Calculated properties

At the DFT-r2SCAN level, orthorhombic Au6 Ba5 (No. 65) shows a spectral reflectance R(λ) at 450 nm of 37 %, a spectral reflectance R(λ) at 550 nm of 38 %, a spectral reflectance R(λ) at 633 nm of 50 % and a spectral reflectance R(λ) at 650 nm of 53 %.
At the r2SCAN+rVV10 level, tetragonal Ag3 Ba2 Bi4 Mg1 (No. 115) shows a spectral reflectance R(λ) at 450 nm of 50 %, a spectral reflectance R(λ) at 550 nm of 45 %, a spectral reflectance R(λ) at 633 nm of 45 % and a spectral reflectance R(λ) at 650 nm of 45 %.
At the DFT-r2SCAN level, tetragonal Ga1 Sc1 (No. 141) shows a spectral reflectance R(λ) at 450 nm of 41 %, a spectral reflectance R(λ) at 550 nm of 44 %, a spectral reflectance R(λ) at 633 nm of 58 % and a spectral reflectance R(λ) at 650 nm of 58 %.
According to DFT-r2SCAN, Lu2NS (P63/mmc) has a spectral reflectance R(λ) at 450 nm of 27 %, a spectral reflectance R(λ) at 550 nm of 31 %, a spectral reflectance R(λ) at 633 nm of 35 % and a spectral reflectance R(λ) at 650 nm of 36 %.
According to DFT-r2SCAN, trigonal C1 Ti1 V1 (No. 156) has a spectral reflectance R(λ) at 450 nm of 46 %, a spectral reflectance R(λ) at 550 nm of 51 %, a spectral reflectance R(λ) at 633 nm of 52 % and a spectral reflectance R(λ) at 650 nm of 51 %.
According to DFT-r2SCAN, hexagonal As1 C1 Sc2 (No. 194) has a spectral reflectance R(λ) at 450 nm of 51 %, a spectral reflectance R(λ) at 550 nm of 49 %, a spectral reflectance R(λ) at 633 nm of 47 % and a spectral reflectance R(λ) at 650 nm of 48 %.
According to DFT-r2SCAN, Mg6Ga5Al (Immm) has a spectral reflectance R(λ) at 450 nm of 78 %, a spectral reflectance R(λ) at 550 nm of 71 %, a spectral reflectance R(λ) at 633 nm of 74 % and a spectral reflectance R(λ) at 650 nm of 75 %.
At the DFT-r2SCAN level, Ag5Ga (C2/m) shows a spectral reflectance R(λ) at 450 nm of 71 %, a spectral reflectance R(λ) at 550 nm of 77 %, a spectral reflectance R(λ) at 633 nm of 83 % and a spectral reflectance R(λ) at 650 nm of 84 %.
At the DFT-r2SCAN level, rhombohedral Ca3 Mg7 Zn2 (No. 166) shows a spectral reflectance R(λ) at 450 nm of 69 %, a spectral reflectance R(λ) at 550 nm of 73 %, a spectral reflectance R(λ) at 633 nm of 77 % and a spectral reflectance R(λ) at 650 nm of 77 %.
According to DFT-r2SCAN, hexagonal B1 Si3 V5 (No. 193) has a spectral reflectance R(λ) at 450 nm of 45 %, a spectral reflectance R(λ) at 550 nm of 51 %, a spectral reflectance R(λ) at 633 nm of 53 % and a spectral reflectance R(λ) at 650 nm of 54 %.
According to r2SCAN+rVV10, FrPd2Sb (Pmmn) has a spectral reflectance R(λ) at 450 nm of 40 %, a spectral reflectance R(λ) at 550 nm of 34 %, a spectral reflectance R(λ) at 633 nm of 41 % and a spectral reflectance R(λ) at 650 nm of 41 %.
According to DFT-r2SCAN, hexagonal Ge1 Nb2 Ni3 (No. 194) has a spectral reflectance R(λ) at 450 nm of 57 %, a spectral reflectance R(λ) at 550 nm of 54 %, a spectral reflectance R(λ) at 633 nm of 59 % and a spectral reflectance R(λ) at 650 nm of 59 %.
At the DFT-r2SCAN level, orthorhombic Bi1 Mg6 Pd5 (No. 71) shows a spectral reflectance R(λ) at 450 nm of 63 %, a spectral reflectance R(λ) at 550 nm of 69 %, a spectral reflectance R(λ) at 633 nm of 69 % and a spectral reflectance R(λ) at 650 nm of 70 %.
At the DFT-r2SCAN level, orthorhombic Al3 Ni3 Sc2 Zr1 (No. 38) shows a spectral reflectance R(λ) at 450 nm of 56 %, a spectral reflectance R(λ) at 550 nm of 59 %, a spectral reflectance R(λ) at 633 nm of 56 % and a spectral reflectance R(λ) at 650 nm of 56 %.
At the DFT-r2SCAN level, tetragonal Al1 Ir5 Ti4 (No. 123) shows a spectral reflectance R(λ) at 450 nm of 51 %, a spectral reflectance R(λ) at 550 nm of 45 %, a spectral reflectance R(λ) at 633 nm of 41 % and a spectral reflectance R(λ) at 650 nm of 40 %.
According to DFT-r2SCAN, tetragonal Cu1 O6 Rh1 Sr2 (No. 87) has a spectral reflectance R(λ) at 450 nm of 14 %, a spectral reflectance R(λ) at 550 nm of 39 %, a spectral reflectance R(λ) at 633 nm of 45 % and a spectral reflectance R(λ) at 650 nm of 44 %.